First-principles data

We ran LAK on r²SCAN geometries on an O atom (bonded to 2 In and 1 Ga; 2.93 Å from the defect) at interstitial H (charge -1; as H on metal; nearest metals In at 1.9 Å, In at 1.9 Å, Ga at 3.2 Å, Ga at 3.2 Å and Zn at 3.3 Å) in underdense amorphous InGaZnO$_4$ of density 4.75 g/cm³ (remark: such values missed their lab check; a learned potential made the glass; usually not the lowest form at this charge; includes a lasting rearrangement of the glass; the sign means little, as η is near 1) and found that its oxygen-17 quadrupolar coupling C_Q is 4.46 MHz.